PBEsol (partly with r2SCAN force constants) + T-matrix and Boltzmann transport gives a Na interstitial in GaN (q = +1, defect density 1×10²⁰ cm⁻³, without phonon-carrier scattering, orientational average) (remark: the same calculation in r2SCAN missed its lab check on dopants that give free carriers; the defect's scattering is probably a little low) a lattice thermal conductivity at 300 K (with only the defect's force-constant change, as if it had no mass) of 137 W/(m K).
HSE06 (partly with r2SCAN force constants) + T-matrix and Boltzmann transport predicts that As on Ga's site in ZnInGaO4 (space group R3m) (ordered model, neutral, 1e20 defects/cm³) (remark: the same calculation in r2SCAN missed its lab check; the real, disordered material conducts heat much less well) has a lattice thermal conductivity at 300 K (along c) of 13.4 W/(m K).